Relaxed structures from a DFT study of Mo on Si's site at the Si core of the Frank partial of vacancy type in SiC (P63mc)

They can include metastable forms and reference structures, such as a clean host or a free molecule. Learned potentials proposed many of the starting structures, and made any amorphous part.

The defect in the perfect supercell (C384MoSi383, charge +1, net moment 1 μB), relaxed in r2SCAN:
768
Lattice="15.992 -20.1532 0 15.992 20.1532 0 0 0 12.3107" pbc="T T T"
C 16 -18.212 0.025
Si 17.801 -17.617 0.001
C 17.776 -15.732 0.003
Si 15.994 -15.113 0.006
C 10.661 -13.227 0
C 15.992 -13.228 0.002
C 21.324 -13.226 0.001
Si 14.215 -12.594 0.001
Si 19.548 -12.594 0.001
C 8.885 -10.702 0
C 14.215 -10.702 0.001
C 19.546 -10.701 0.001
Si 10.661 -10.077 0
Si 15.992 -10.076 0.001
Si 21.323 -10.077 0
C 10.662 -8.189 0
C 15.992 -8.189 0
C 21.322 -8.189 0
Si 7.11 -7.56 0
Si 12.439 -7.558 0
Si 17.769 -7.557 0
Si 23.098 -7.559 -0.001
C 7.11 -5.664 0
C 12.439 -5.664 0
C 17.769 -5.664 0
C 23.098 -5.664 -0.001
Si 5.336 -5.043 0
Si 10.664 -5.04 0
Si 15.992 -5.039 0
Si 21.32 -5.04 -0.001
C 5.334 -3.152 0
C 10.663 -3.151 0
C 15.992 -3.151 0
C 21.321 -3.151 -0.001
Si 8.889 -2.521 0
Si 14.216 -2.52 0
Si 19.543 -2.52 -0.001
C 8.888 -0.625 0
C 14.216 -0.625 0
C 19.544 -0.625 -0.001
Si 5.347 0 -0.001
Si 10.666 -0.001 0
Si 15.992 -0.001 0
Si 21.318 -0.001 -0.001
C 5.335 1.888 0.001
C 10.664 1.887 0
C 15.992 1.888 0
C 21.321 1.887 -0.001
Si 7.116 2.521 0
Si 12.441 2.519 0
Si 17.768 2.519 -0.001
Si 23.095 2.519 -0.001
Si 28.421 2.523 0
C 7.11 4.414 0.001
C 12.439 4.413 0
C 17.769 4.414 0
C 23.098 4.413 -0.001
C 28.429 4.413 0.002
Si 5.336 5.041 0.001
Si 10.664 5.037 0
Si 15.992 5.037 0
Si 21.321 5.037 -0.001
Si 26.649 5.039 0
C 10.662 6.926 0
C 15.992 6.926 0
C 21.322 6.926 0
Si 8.886 7.557 0
Si 14.215 7.556 0
Si 19.545 7.556 0
Si 24.875 7.557 0
C 8.884 9.451 0
C 14.215 9.452 -0.001
C 19.546 9.452 0
Si 10.661 10.073 0
Si 15.992 10.073 -0.001
Si 21.323 10.073 0
C 10.66 11.963 -0.001
C 15.992 11.964 -0.001
C 21.324 11.963 0
Si 12.435 12.59 -0.001
Si 17.769 12.592 0
C 17.768 14.493 0
Si 15.992 15.109 0
Mo 15.994 20.08 0.011
C 15.099 -15.729 1.549
Si 13.32 -15.108 1.542
Si 18.664 -15.109 1.544
C 13.325 -13.225 1.54
C 18.659 -13.225 1.541
Si 11.547 -12.593 1.539
Si 16.882 -12.593 1.541
C 11.549 -10.701 1.539
C 16.881 -10.701 1.54
C 22.211 -10.701 1.539
Si 7.996 -10.078 1.539
Si 13.326 -10.076 1.539
Si 18.658 -10.076 1.54
C 7.997 -8.19 1.539
C 13.327 -8.189 1.539
C 18.657 -8.189 1.539
C 23.987 -8.19 1.538
Si 9.774 -7.558 1.539
Si 15.104 -7.557 1.539
Si 20.433 -7.558 1.539
Si 25.763 -7.56 1.538
C 9.774 -5.664 1.539
C 15.104 -5.664 1.539
C 20.433 -5.664 1.538
C 25.763 -5.664 1.538
Si 8 -5.041 1.539
Si 13.328 -5.039 1.539
Si 18.656 -5.039 1.538
Si 23.984 -5.041 1.538
C 2.674 -3.152 1.541
C 7.999 -3.151 1.539
C 13.328 -3.151 1.539
C 18.656 -3.151 1.538
C 23.985 -3.152 1.538
C 29.309 -3.162 1.545
Si 6.226 -2.521 1.54
Si 11.552 -2.52 1.539
Si 16.88 -2.52 1.538
Si 22.206 -2.52 1.538
Si 27.529 -2.526 1.54
C 6.225 -0.625 1.54
C 11.552 -0.625 1.539
C 16.88 -0.625 1.538
C 22.207 -0.626 1.538
C 27.524 -0.628 1.541
Si 8.005 -0.001 1.539
Si 13.329 -0.001 1.539
Si 18.655 -0.001 1.538
Si 23.98 -0.001 1.538
C 2.677 1.893 1.544
C 8 1.888 1.54
C 13.328 1.887 1.539
C 18.656 1.888 1.538
C 23.985 1.887 1.538
C 29.311 1.888 1.541
Si 4.458 2.527 1.543
Si 9.778 2.519 1.539
Si 15.104 2.519 1.538
Si 20.432 2.519 1.538
Si 25.758 2.52 1.539
C 4.447 4.417 1.541
C 9.775 4.413 1.539
C 15.104 4.413 1.538
C 20.433 4.413 1.538
C 25.763 4.413 1.539
Si 8 5.039 1.54
Si 13.328 5.037 1.539
Si 18.656 5.037 1.538
Si 23.985 5.038 1.538
C 7.997 6.926 1.539
C 13.327 6.926 1.538
C 18.657 6.926 1.538
C 23.988 6.926 1.539
Si 6.221 7.558 1.54
Si 11.551 7.556 1.539
Si 16.88 7.556 1.538
Si 22.21 7.557 1.539
C 11.55 9.451 1.538
C 16.881 9.452 1.538
C 22.211 9.451 1.539
Si 7.996 10.075 1.539
Si 13.326 10.073 1.538
Si 18.658 10.073 1.538
C 13.326 11.964 1.538
C 18.658 11.965 1.538
Si 15.103 12.591 1.538
Si 20.436 12.592 1.539
C 15.103 14.492 1.538
C 20.437 14.489 1.539
Si 13.32 15.1 1.541
Si 18.663 15.105 1.541
Si 15.085 -17.613 1.569
Si 2.727 0.012 1.558
Si 29.283 0.006 1.563
Si 16.895 17.602 1.563
C 0.962 -0.639 1.652
Si 15.98 -20.142 3.129
C 15.99 -18.261 3.089
Si 17.774 -17.628 3.084
C 17.769 -15.738 3.079
Si 15.993 -15.107 3.086
C 10.66 -13.227 3.078
C 15.993 -13.224 3.081
C 21.324 -13.226 3.079
Si 14.214 -12.593 3.079
Si 19.548 -12.593 3.08
C 8.884 -10.701 3.078
C 14.215 -10.701 3.078
C 19.546 -10.701 3.079
Si 10.661 -10.077 3.078
Si 15.992 -10.076 3.079
Si 21.323 -10.077 3.078
C 10.662 -8.189 3.078
C 15.992 -8.189 3.078
C 21.322 -8.189 3.078
Si 7.109 -7.559 3.078
Si 12.439 -7.558 3.078
Si 17.769 -7.557 3.078
Si 23.098 -7.559 3.077
C 7.11 -5.664 3.078
C 12.439 -5.664 3.078
C 17.769 -5.664 3.077
C 23.098 -5.664 3.077
Si 5.335 -5.042 3.079
Si 10.664 -5.04 3.078
Si 15.992 -5.039 3.078
Si 21.32 -5.04 3.077
Si 26.648 -5.044 3.077
C 5.336 -3.152 3.079
C 10.664 -3.151 3.078
C 15.992 -3.151 3.077
C 21.32 -3.151 3.077
C 26.648 -3.153 3.078
Si 3.566 -2.522 3.084
Si 8.889 -2.52 3.078
Si 14.216 -2.52 3.078
Si 19.543 -2.52 3.077
Si 24.869 -2.522 3.077
C 3.58 -0.625 3.094
C 8.888 -0.625 3.078
C 14.216 -0.625 3.077
C 19.544 -0.625 3.077
C 24.869 -0.626 3.077
C 30.204 -0.628 3.075
Si 5.354 0.002 3.086
Si 10.666 -0.001 3.078
Si 15.992 -0.001 3.077
Si 21.318 -0.001 3.077
Si 26.638 0.001 3.083
C 5.338 1.889 3.081
C 10.664 1.887 3.078
C 15.992 1.888 3.077
C 21.321 1.888 3.077
C 26.647 1.888 3.078
Si 7.117 2.521 3.08
Si 12.441 2.519 3.078
Si 17.768 2.519 3.077
Si 23.095 2.519 3.077
Si 28.418 2.524 3.084
C 7.111 4.415 3.079
C 12.439 4.413 3.078
C 17.769 4.413 3.077
C 23.098 4.413 3.077
C 28.427 4.415 3.08
Si 5.336 5.041 3.081
Si 10.664 5.037 3.078
Si 15.992 5.037 3.077
Si 21.32 5.037 3.077
Si 26.648 5.04 3.079
C 10.662 6.926 3.078
C 15.992 6.926 3.077
C 21.322 6.926 3.077
Si 8.886 7.557 3.078
Si 14.215 7.556 3.077
Si 19.545 7.556 3.077
Si 24.875 7.558 3.078
C 8.884 9.451 3.078
C 14.215 9.451 3.077
C 19.546 9.452 3.077
Si 10.661 10.073 3.077
Si 15.992 10.073 3.077
Si 21.323 10.074 3.078
C 10.66 11.963 3.077
C 15.992 11.964 3.077
C 21.323 11.964 3.078
Si 12.436 12.59 3.078
Si 17.77 12.591 3.078
C 12.435 14.485 3.079
C 17.769 14.489 3.078
Si 15.991 15.103 3.08
C 15.989 16.999 3.083
Si 14.209 17.626 3.079
Si 15.098 -17.625 4.627
C 15.102 -15.736 4.621
Si 13.323 -15.111 4.619
Si 18.66 -15.113 4.619
C 13.326 -13.226 4.617
C 18.658 -13.227 4.618
Si 11.548 -12.594 4.617
Si 16.882 -12.592 4.619
C 11.55 -10.701 4.617
C 16.881 -10.7 4.618
C 22.211 -10.701 4.617
Si 7.996 -10.078 4.617
Si 13.326 -10.076 4.617
Si 18.658 -10.076 4.617
C 7.997 -8.189 4.617
C 13.327 -8.189 4.617
C 18.657 -8.189 4.617
C 23.987 -8.19 4.616
Si 9.774 -7.558 4.617
Si 15.104 -7.557 4.617
Si 20.433 -7.558 4.616
Si 25.763 -7.561 4.616
C 9.775 -5.664 4.617
C 15.104 -5.664 4.617
C 20.433 -5.664 4.616
C 25.762 -5.665 4.615
Si 7.999 -5.041 4.617
Si 13.328 -5.04 4.617
Si 18.656 -5.039 4.616
Si 23.984 -5.041 4.616
C 8 -3.152 4.617
C 13.328 -3.151 4.616
C 18.656 -3.151 4.616
C 23.984 -3.152 4.615
C 29.315 -3.153 4.615
C 2.667 -3.15 4.617
Si 6.227 -2.521 4.618
Si 11.553 -2.52 4.617
Si 16.88 -2.52 4.616
Si 22.206 -2.52 4.616
Si 27.535 -2.523 4.615
C 0.894 -0.626 4.634
C 6.231 -0.626 4.622
C 11.552 -0.625 4.617
C 16.88 -0.625 4.616
C 22.206 -0.626 4.616
C 27.536 -0.626 4.614
Si 2.675 0.002 4.623
Si 8.007 -0.001 4.619
Si 13.329 -0.001 4.616
Si 18.655 -0.001 4.616
Si 23.98 -0.001 4.616
Si 29.307 0 4.62
C 2.668 1.888 4.619
C 8.001 1.888 4.618
C 13.328 1.887 4.616
C 18.656 1.888 4.616
C 23.984 1.888 4.616
C 29.315 1.888 4.617
Si 4.449 2.521 4.619
Si 9.778 2.519 4.617
Si 15.105 2.518 4.616
Si 20.431 2.519 4.616
Si 25.757 2.521 4.617
C 4.444 4.414 4.618
C 9.775 4.414 4.617
C 15.104 4.413 4.616
C 20.433 4.413 4.616
C 25.762 4.414 4.617
Si 8 5.038 4.618
Si 13.328 5.037 4.616
Si 18.656 5.037 4.616
Si 23.984 5.039 4.616
C 7.997 6.926 4.617
C 13.327 6.926 4.616
C 18.657 6.926 4.616
C 23.987 6.926 4.616
Si 6.221 7.558 4.618
Si 11.55 7.556 4.616
Si 16.88 7.556 4.616
Si 22.21 7.557 4.616
C 11.55 9.451 4.616
C 16.881 9.451 4.616
C 22.211 9.452 4.616
Si 7.996 10.075 4.617
Si 13.326 10.072 4.616
Si 18.658 10.073 4.616
C 13.326 11.962 4.616
C 18.658 11.964 4.616
Si 15.102 12.59 4.616
Si 20.436 12.593 4.616
C 15.101 14.487 4.616
C 20.435 14.49 4.616
Si 13.323 15.108 4.616
Si 18.66 15.11 4.617
Si 16.883 17.63 4.623
Si 15.987 -20.151 6.156
C 15.991 -18.264 6.159
Si 17.77 -17.631 6.157
C 17.769 -15.739 6.157
Si 15.993 -15.111 6.158
C 10.66 -13.227 6.156
C 15.992 -13.226 6.157
C 21.323 -13.227 6.156
Si 14.215 -12.593 6.156
Si 19.548 -12.594 6.157
C 8.884 -10.701 6.155
C 14.215 -10.701 6.156
C 19.546 -10.702 6.156
Si 10.661 -10.077 6.155
Si 15.992 -10.076 6.156
Si 21.323 -10.077 6.156
C 10.662 -8.189 6.155
C 15.992 -8.189 6.156
C 21.322 -8.19 6.155
Si 7.109 -7.559 6.155
Si 12.439 -7.558 6.156
Si 17.769 -7.557 6.155
Si 23.098 -7.559 6.155
C 7.109 -5.664 6.155
C 12.439 -5.664 6.155
C 17.769 -5.664 6.155
C 23.097 -5.664 6.154
Si 5.334 -5.042 6.155
Si 10.664 -5.04 6.155
Si 15.992 -5.039 6.155
Si 21.32 -5.04 6.154
Si 26.649 -5.043 6.154
C 5.334 -3.151 6.155
C 10.664 -3.152 6.155
C 15.992 -3.151 6.155
C 21.32 -3.152 6.154
C 26.65 -3.153 6.153
Si 3.56 -2.522 6.156
Si 8.89 -2.521 6.156
Si 14.216 -2.52 6.155
Si 19.543 -2.52 6.154
Si 24.87 -2.521 6.153
C 3.56 -0.626 6.157
C 8.891 -0.626 6.157
C 14.216 -0.625 6.155
C 19.543 -0.625 6.154
C 24.871 -0.626 6.153
C 30.205 -0.626 6.151
Si 5.34 -0.001 6.156
Si 10.667 -0.001 6.156
Si 15.992 -0.001 6.155
Si 21.317 -0.001 6.154
Si 26.644 0 6.152
C 5.334 1.887 6.156
C 10.664 1.887 6.156
C 15.992 1.888 6.155
C 21.32 1.888 6.154
C 26.649 1.888 6.154
Si 7.113 2.52 6.156
Si 12.441 2.519 6.155
Si 17.768 2.519 6.155
Si 23.094 2.52 6.154
Si 28.423 2.522 6.155
C 7.109 4.413 6.156
C 12.44 4.413 6.155
C 17.769 4.413 6.155
C 23.098 4.414 6.155
C 28.428 4.415 6.156
Si 5.334 5.039 6.156
Si 10.664 5.037 6.155
Si 15.992 5.037 6.155
Si 21.32 5.037 6.155
Si 26.649 5.04 6.155
C 10.662 6.926 6.155
C 15.992 6.926 6.155
C 21.322 6.926 6.155
Si 8.886 7.557 6.156
Si 14.216 7.555 6.155
Si 19.545 7.556 6.155
Si 24.875 7.558 6.155
C 8.884 9.451 6.155
C 14.215 9.451 6.155
C 19.546 9.451 6.155
Si 10.661 10.073 6.155
Si 15.992 10.072 6.155
Si 21.323 10.074 6.155
C 10.66 11.963 6.154
C 15.992 11.962 6.154
C 21.323 11.964 6.155
Si 12.436 12.591 6.154
Si 17.769 12.591 6.155
C 12.435 14.488 6.154
C 17.769 14.489 6.154
Si 15.991 15.107 6.154
C 15.99 16.998 6.153
Si 14.212 17.63 6.153
Si 15.098 -17.627 7.691
C 15.102 -15.737 7.697
Si 13.324 -15.111 7.694
Si 18.66 -15.113 7.695
C 13.326 -13.226 7.695
C 18.658 -13.227 7.696
Si 11.548 -12.594 7.694
Si 16.882 -12.594 7.696
C 11.55 -10.701 7.694
C 16.881 -10.702 7.695
C 22.211 -10.702 7.695
Si 7.996 -10.078 7.694
Si 13.326 -10.077 7.695
Si 18.657 -10.076 7.695
C 7.997 -8.19 7.694
C 13.327 -8.189 7.695
C 18.657 -8.189 7.694
C 23.987 -8.19 7.694
Si 9.774 -7.559 7.694
Si 15.104 -7.558 7.695
Si 20.433 -7.558 7.694
Si 25.763 -7.561 7.693
C 9.775 -5.664 7.694
C 15.104 -5.664 7.694
C 20.433 -5.664 7.694
C 25.762 -5.665 7.692
Si 7.999 -5.041 7.694
Si 13.328 -5.04 7.694
Si 18.656 -5.039 7.694
Si 23.984 -5.041 7.692
C 2.666 -3.152 7.693
C 8 -3.152 7.694
C 13.328 -3.151 7.694
C 18.656 -3.151 7.694
C 23.984 -3.152 7.691
C 29.315 -3.154 7.691
Si 6.226 -2.522 7.693
Si 11.553 -2.52 7.694
Si 16.88 -2.52 7.694
Si 22.206 -2.52 7.692
Si 27.535 -2.523 7.69
C 0.891 -0.629 7.677
C 6.227 -0.626 7.693
C 11.553 -0.625 7.695
C 16.88 -0.625 7.694
C 22.205 -0.626 7.692
C 27.535 -0.626 7.689
Si 2.671 -0.001 7.689
Si 8.005 -0.001 7.694
Si 13.329 -0.001 7.694
Si 18.655 -0.001 7.693
Si 23.978 -0.001 7.69
Si 29.307 0 7.683
C 2.667 1.886 7.695
C 8 1.887 7.694
C 13.328 1.887 7.694
C 18.656 1.888 7.694
C 23.984 1.888 7.692
C 29.316 1.888 7.693
Si 4.447 2.52 7.694
Si 9.778 2.519 7.694
Si 15.105 2.519 7.694
Si 20.431 2.519 7.693
Si 25.758 2.521 7.692
C 4.443 4.413 7.695
C 9.775 4.413 7.694
C 15.104 4.413 7.694
C 20.433 4.413 7.694
C 25.763 4.414 7.694
Si 7.999 5.038 7.694
Si 13.328 5.037 7.694
Si 18.656 5.037 7.694
Si 23.985 5.039 7.694
C 7.997 6.926 7.695
C 13.327 6.926 7.694
C 18.657 6.926 7.694
C 23.987 6.926 7.694
Si 6.221 7.558 7.695
Si 11.55 7.556 7.694
Si 16.88 7.556 7.694
Si 22.21 7.557 7.694
C 11.55 9.451 7.694
C 16.881 9.451 7.694
C 22.211 9.451 7.694
Si 7.996 10.075 7.694
Si 13.326 10.072 7.693
Si 18.658 10.073 7.693
C 13.325 11.962 7.693
C 18.658 11.963 7.693
Si 15.102 12.589 7.692
Si 20.436 12.592 7.694
C 15.1 14.484 7.69
C 20.435 14.489 7.694
Si 13.323 15.108 7.691
Si 18.66 15.109 7.693
Si 16.882 17.627 7.686
C 15.992 -18.265 9.232
Si 17.773 -17.63 9.23
C 17.77 -15.74 9.235
Si 15.994 -15.112 9.233
C 10.661 -13.227 9.233
C 15.992 -13.228 9.235
C 21.324 -13.227 9.234
Si 14.214 -12.594 9.234
Si 19.548 -12.594 9.233
C 8.884 -10.702 9.233
C 14.215 -10.702 9.234
C 19.546 -10.701 9.234
Si 10.661 -10.077 9.233
Si 15.992 -10.076 9.234
Si 21.323 -10.077 9.233
C 10.662 -8.189 9.233
C 15.992 -8.189 9.233
C 21.322 -8.189 9.233
Si 7.109 -7.56 9.233
Si 12.439 -7.558 9.233
Si 17.769 -7.558 9.233
Si 23.098 -7.559 9.232
C 7.11 -5.664 9.233
C 12.439 -5.664 9.233
C 17.769 -5.664 9.233
C 23.098 -5.664 9.232
Si 5.335 -5.044 9.232
Si 10.664 -5.04 9.233
Si 15.992 -5.039 9.233
Si 21.32 -5.04 9.232
Si 26.648 -5.044 9.23
C 5.336 -3.153 9.232
C 10.664 -3.151 9.233
C 15.992 -3.151 9.233
C 21.32 -3.151 9.232
C 26.647 -3.154 9.228
Si 3.564 -2.527 9.228
Si 8.889 -2.521 9.233
Si 14.216 -2.52 9.233
Si 19.543 -2.52 9.232
Si 24.868 -2.521 9.229
C 3.568 -0.629 9.225
C 8.889 -0.626 9.233
C 14.216 -0.625 9.233
C 19.544 -0.625 9.232
C 24.865 -0.626 9.227
C 30.201 -0.627 9.223
Si 5.347 0 9.23
Si 10.666 -0.001 9.233
Si 15.992 -0.001 9.233
Si 21.318 -0.001 9.232
Si 26.633 0 9.22
Si 31.973 0.008 9.185
C 5.335 1.887 9.232
C 10.664 1.887 9.233
C 15.992 1.888 9.233
C 21.321 1.887 9.232
C 26.648 1.888 9.23
Si 7.115 2.52 9.233
Si 12.441 2.519 9.233
Si 17.768 2.519 9.233
Si 23.095 2.519 9.232
Si 28.42 2.526 9.226
C 7.11 4.414 9.233
C 12.439 4.413 9.233
C 17.769 4.413 9.233
C 23.098 4.413 9.232
C 28.428 4.415 9.233
Si 5.335 5.039 9.232
Si 10.664 5.037 9.233
Si 15.992 5.037 9.233
Si 21.321 5.037 9.232
Si 26.649 5.04 9.233
C 10.662 6.926 9.233
C 15.992 6.926 9.233
C 21.322 6.926 9.233
Si 8.886 7.557 9.233
Si 14.215 7.555 9.233
Si 19.545 7.556 9.233
Si 24.875 7.558 9.233
C 8.884 9.451 9.233
C 14.215 9.451 9.232
C 19.546 9.452 9.233
Si 10.661 10.073 9.232
Si 15.992 10.073 9.232
Si 21.323 10.073 9.232
C 10.66 11.963 9.232
C 15.991 11.964 9.232
C 21.324 11.963 9.232
Si 12.436 12.59 9.231
Si 17.77 12.59 9.232
C 12.435 14.486 9.229
C 17.769 14.487 9.232
Si 15.99 15.099 9.226
C 15.987 16.989 9.22
Si 14.21 17.626 9.226
C 0.933 -0.677 10.663
Si 29.271 0.008 10.731
Si 16.899 17.589 10.739
Si 15.092 -17.627 10.756
C 15.103 -15.74 10.775
Si 13.321 -15.113 10.773
Si 18.663 -15.109 10.771
C 13.327 -13.228 10.773
C 18.658 -13.226 10.773
Si 11.548 -12.595 10.772
Si 16.881 -12.594 10.774
C 11.55 -10.702 10.772
C 16.88 -10.702 10.773
C 22.211 -10.701 10.772
Si 7.996 -10.078 10.772
Si 13.327 -10.077 10.772
Si 18.658 -10.077 10.772
C 7.997 -8.19 10.772
C 13.327 -8.189 10.772
C 18.657 -8.189 10.772
C 23.987 -8.19 10.771
Si 9.774 -7.559 10.772
Si 15.104 -7.558 10.772
Si 20.433 -7.558 10.772
Si 25.763 -7.56 10.771
C 9.774 -5.664 10.772
C 15.104 -5.664 10.772
C 20.433 -5.664 10.771
C 25.763 -5.664 10.77
Si 7.999 -5.041 10.772
Si 13.328 -5.039 10.772
Si 18.656 -5.039 10.771
Si 23.984 -5.041 10.77
C 2.678 -3.164 10.769
C 7.999 -3.152 10.772
C 13.328 -3.151 10.772
C 18.656 -3.151 10.771
C 23.985 -3.152 10.77
C 29.308 -3.161 10.761
Si 6.226 -2.522 10.771
Si 11.552 -2.52 10.772
Si 16.88 -2.52 10.771
Si 22.206 -2.52 10.771
Si 27.527 -2.525 10.765
C 6.225 -0.626 10.771
C 11.552 -0.625 10.772
C 16.88 -0.625 10.772
C 22.207 -0.626 10.771
C 27.514 -0.628 10.757
Si 2.705 0.006 10.758
Si 8.005 -0.001 10.772
Si 13.329 -0.001 10.772
Si 18.655 -0.001 10.771
Si 23.98 -0.001 10.769
C 2.67 1.887 10.77
C 8 1.887 10.772
C 13.328 1.887 10.772
C 18.657 1.888 10.771
C 23.985 1.887 10.771
C 29.313 1.89 10.769
Si 4.455 2.523 10.77
Si 9.778 2.519 10.772
Si 15.104 2.519 10.772
Si 20.432 2.519 10.771
Si 25.758 2.52 10.77
C 4.445 4.414 10.773
C 9.775 4.413 10.772
C 15.104 4.413 10.771
C 20.433 4.413 10.771
C 25.764 4.413 10.772
Si 7.999 5.038 10.772
Si 13.328 5.037 10.772
Si 18.656 5.037 10.771
Si 23.985 5.038 10.771
C 7.997 6.926 10.772
C 13.327 6.926 10.772
C 18.657 6.926 10.771
C 23.988 6.926 10.772
Si 6.221 7.558 10.772
Si 11.551 7.556 10.772
Si 16.88 7.556 10.771
Si 22.21 7.557 10.771
C 11.55 9.451 10.771
C 16.881 9.452 10.771
C 22.211 9.451 10.772
Si 7.996 10.075 10.772
Si 13.326 10.073 10.771
Si 18.658 10.073 10.772
C 13.326 11.964 10.771
C 18.658 11.964 10.772
Si 15.103 12.591 10.772
Si 20.437 12.59 10.771
C 15.102 14.493 10.771
C 20.439 14.485 10.772
Si 13.319 15.101 10.767
Si 18.665 15.1 10.769
Si 26.648 -5.043 12.309
C 26.649 -3.152 12.308
Si 3.563 -2.526 12.309
Si 24.869 -2.521 12.309
C 30.083 -0.669 12.287
C 3.56 -0.627 12.309
C 24.869 -0.626 12.309
Si 26.639 0 12.306
C 26.65 1.887 12.309
C 12.435 14.487 12.309
C 15.991 17.033 12.309
Si 14.177 17.593 12.309
